Computed values

* 4H-carborundum (P63mc, hexagonal), point defect Ga_C, 4H polytype, hexagonal carbon site, q = +2, 3 unpaired spins, without phonon-carrier scattering, defect density 1e20 cm⁻³, orientation-averaged: HSE06 (partly with r2SCAN force constants) + T-matrix and Boltzmann transport (remark: the same calculation in r2SCAN missed its lab check on dopants that give free carriers; the defect's scattering is probably a little low; leaves out scattering by the defect's spin or reorientation; from a small supercell, whose images affect the defect strongly) phonon heat conductivity at a temperature of 200 K 266 W m-1 K-1, phonon heat conductivity at a temperature of 400 K 131 W m-1 K-1, phonon heat conductivity at a temperature of 600 K 92.3 W m-1 K-1
* gaseous SiCl2(OiPr)⁺, singlet, cation of: dichloro(isopropoxo)silicon: ωB97X-D3(BJ) r(Si-Cl) (center to ligand) 1.955 angstrom, distance between the silicon and oxygen atoms 1.549 angstrom, θ_Cl-Si-Cl 119 deg, θ_min(Cl–Si–O) 119 deg, widest angle at silicon between Si–Cl and Si–O bonds 122 deg
* wurtzite-type AlN with lanthanum substituted on 8.33% of the cation sites, (0001) thin film under +2% biaxial strain, one quasirandom Al44La4N48 supercell, monodomain state: DFT-LDA (remark: not checked against measurements) piezoelectric coefficient e33 2.13 C/m2, piezoelectric coefficient e31 -0.57 C/m2, piezoelectric coefficient e15 -0.35 C/m2, piezoelectric stress constant e31,f of a clamped thin film -1.41 C/m2
* gaseous GeH2(CO)⁺, doublet, cation of: carbonyldihydridogermanium: ωB97X-D3(BJ) stockholder (Hirshfeld) charge on Ge 0.57 e, Hirshfeld (stockholder) charge of each H atom 0.04 e, Hirshfeld charge of the carbonyl ligand 0.35 e, integrated spin density on the Ge atom (Hirshfeld partitioning) 0.76, unpaired spin population on each hydrogen from Hirshfeld analysis 0.07, Hirshfeld spin on the bound CO 0.11